dysprosium oxide Dy<sub>2</sub>O<sub>3</sub> (Ia-3), Ru at an interstitial site by r2SCAN → distance from the Ru atom to its nearest neighbour, O (charge -2) 2.02 Å